Computed values

Calculations on a defect pair of F at the O position and Ca at the Y position (F_O–Ca_Y) in C-type yttria (in its lowest form at each charge) with hybrid DFT (HSE06) (remark: the supercell may bias an open shell's anisotropy; not checked against measurements) yield a change in charged-state formation energy at EF = VBM, q = +1, hydrostatic ΔV/V = -1.5% of 57 meV, a change in charged-state formation energy at EF = VBM, q = +1, hydrostatic ΔV/V = +1.5% of -62 meV, a ΔEf at -2% biaxial strain in the (001) plane, lowest-energy defect orientation, q = +1, EF = E_VBM of 13 meV, an E_form(ε = -1%) − E_form(ε = 0), uniaxial σ ∥ [110], q = +1, EF = EV, lowest-energy orientation of 9 meV and an E_form(ε = +1%) − E_form(ε = 0), uniaxial σ ∥ [110], q = +1, EF = EV, lowest-energy orientation of -24 meV.

Calculations on Ir on Mo's site in Mo (space group Im-3m) with optB86b-vdW on r2SCAN geometries (remark: not checked against measurements) yield a solution energy of Ir relative to bulk Ir of 0.28 eV.

With ωB97X-D3(BJ), we obtain for an intermediate of the gas-phase protolysis IrClF5 + HCl → IrCl2F4 + HF (quartet, whose only reacting bonds are the old Ir-F and the new H-F) a separation of the hydrogen and fluorine atoms between which the reaction forms a bond of 0.98 angstrom and a H-F MBO (bond formed on reaction) of 0.77.

With rev-vdW-DF2, we obtain for SiH3CH3 adsorbed on Si-terminated TaSi2(10-12) precovered with 9.2 Cl per nm² (1.53 nm² cell) (remark: the surface itself rearranges; the layer has a lower arrangement that the search missed; may include a further rebuilding of the surface; the layer is metastable) a net adsorbate charge (Bader partitioning of the electron density) of 0.01 e, an adsorption-induced work function change of 0.02 eV and a highest harmonic vibrational frequency of the adsorbate of 3031 cm-1.

Calculations on polar orthorhombic (Pca21) ZrO2 with S on 1.56% of the anion sites (stress-free, Zr32O63S cell) with r2SCAN+rVV10 (remark: not checked against measurements) yield a Hill average of the bulk modulus, KH of 206 GPa and a shear modulus (Voigt–Reuss–Hill average) of 106 GPa.

Calculations on a Ga atom (bonded to 4 O; 2.53 Å from the defect) at an O vacancy with one H 2.1 Å away (charge -1; as H on metal; the missing O was bonded to 1 In and 2 Ga; the metals nearest to the vacant site are Ga at 1.4 Å, In at 1.7 Å, Ga at 2.5 Å, Ga at 3.4 Å and Ga at 3.4 Å) in amorphous In-Ga oxide (In:Ga = 1:1) with DFT (r2SCAN) (remark: such values missed their lab check; a learned potential made the glass; the structure isn't a minimum in HSE06; metals trap two of the electrons, and in HSE06 such forms are almost never as stable as charge +1) yield a ⁷¹Ga QCC (C_Q) of -17.1 MHz and an asymmetry ηQ of the quadrupole coupling tensor of 0.44.

With r2SCAN molecular dynamics, we obtain for one impact of a neutral 15 eV Ar atom on bare amorphous InGaZnO4 (incident along the normal, on a line that passes 0.86 Å from O 2.0 Å below the top and 1.02 Å from Zn 2.0 Å below the top, slab at 0 K, depths below the host's highest atom, negative above it) (remark: one trajectory, not a mean; a learned potential made the glass) a projectile nearest-neighbour distance after 64.7 fs of 2.23 angstrom, a projectile nearest-neighbour distance after 82.7 fs of 2.93 angstrom, a projectile nearest-neighbour distance after 100.7 fs of 3.13 angstrom, a projectile nearest-neighbour distance after 118.7 fs of 3.38 angstrom and a projectile nearest-neighbour distance after 136.7 fs of 3.73 angstrom.

With HSE06 ΔSCF on r2SCAN+rVV10 geometries, we obtain for a Si atom (in Cl4Si2; bonded to Cl and Si, and to N of the surface) of the adsorbed product of the step N-Si(SiCl3)Cl2* + H → N-Si(SiCl3)Cl* + HCl (earlier: Si2Cl6 binds at N-H and loses Cl as HCl; SiCl3 = trichlorosilyl) on (0001)-oriented β-Si3N4 with surface concentrations of 6.0 × 10¹⁴ NH2/cm² and 6.0 × 10¹⁴ NH/cm² (coverage 0.67 per nm²) (remark: its lab check passed, but had no case like this; the product may have lower forms; less sure, as electrons probably drifted into a level that the hole pulls down) an EB(Si 2p3/2) (adsorbate-free surface E_vac = 0, calibrated to one experimental line) of 105.66 eV and an EB(Si 2p3/2) − EB(substrate Si 2p3/2) of 0.98 eV.

With ωB97M-V/SMD//B3LYP-D4, we obtain for Ge–Si bond oxidation in Ge(SiH3)(OH)2-SiH3 (SiGe cluster model) by aqueous H2O2 (6 further explicit waters, etchant at 1 mol/L, multistep oxidation) (remark: this method missed its lab check; no saddle was found, so a constrained structure stands in for it) an electronic energy of the third transition state (Ge–Si bond breaking) with respect to the separated reactants of 0.6 kJ/mol.

With r2SCAN + T-matrix, we obtain for the Cr interstitial (Cr_i) in 2H-aluminum nitride (charge +3, 3 unpaired electrons) (remark: not checked against measurements; the defect's scattering is probably a little low; a charged defect's resonance can depend on the cell's size; leaves out scattering by the defect's spin or reorientation) a frequency of the lowest phonon-scattering resonance, sharp or broad, determined from scattering phase shifts of 4.6 THz.

Calculations on a defect pair of a C vacancy and N on a lattice site (V_C–N_C) in diamond (carbon) (charge 0, spin 1/2, about Cs symmetry, nucleus: C with 3 C at 1.49 to 1.51 Å, with the most spin, mean of 2 alike) with PBEsol on HSE06 geometries (remark: may be spin-contaminated) yield a carbon-13 contact hyperfine coupling of 160 MHz, a ¹³C anisotropic hyperfine parameter b (A∥ = a + 2b) of 51.4 MHz and a N↑ − N↓ in the atom's Voronoi cell of 0.481 electrons.

Calculations on the ligand transfer F* + HI → I* + HF, which hands I to a top Sc atom (originally bonded to 5 F) on ScF3(100) at its fivefold site (1.62 nm² cell) with HSE06-D3(BJ)//r2SCAN+rVV10 (remark: not checked against measurements) yield a ΔE (separated reactants → separated products) of -0.10 eV, a reaction energy from the separated reactants to the adsorbed products, before desorption of -0.32 eV and a desorption energy of the product molecule of 0.21 eV.

With PBEsol on r2SCAN geometries, we obtain for In diffusing by the vacancy mechanism in dinickel silicide (space group Pnma) (on Ni's site, paired with a vacancy of Ni, axes b < a < c) (remark: not checked against measurements; activation energies built on it missed their lab check) an energy barrier for migration parallel to [100] of 1.55 eV, an upper bound on the migration barrier within the (001) plane of 1.55 eV, an Em (3D), upper bound of 1.68 eV and a highest saddle-point energy for solute jumps, relative to the most stable solute–vacancy pair of 1.03 eV.

Calculations on N replacing O, plus added H, near the interface of an amorphous SiO2 layer on amorphous InGaZnO4 (6.3 Å into the amorphous InGaZnO4 from interface 2) with HISS (remark: one site in one model; includes a wider rearrangement of the stack; an unsure charge correction; its depth differs with its charge; the passivant doesn't stay bonded at the defect; not checked against measurements) yield a ΔE_pass relative to H2 molecules, EF at mid-gap of a-InGaZnO4 (negative = exothermic) of -2.19 eV.

Calculations on an ordered monolayer of the thiol C18H38S (R-SH → RS* + ½ H2, R = octadecyl) on bare Ni(111) surface (4.81 molecules per nm², 1 per cell) with rev-vdW-DF2 (remark: not checked against measurements) yield an average reaction energy per adsorbate (uncoated surface and gas as reference, negative = favourable) of -3.10 eV, a monolayer formation energy per unit area from the uncoated surface and the gas (negative if favourable) of -14.9 eV/nm² and a bare-substrate work function of 5.38 eV.

Calculations on polar orthorhombic (Pca21) ZrO2 (clamped to the polar phase's (011) plane at 0% biaxial strain, in its own lowest orientation) with DFT (LDA) (remark: not checked against measurements) yield a relative energy with respect to the ferroelectric Pca2_1 film of 0.0 meV per formula unit.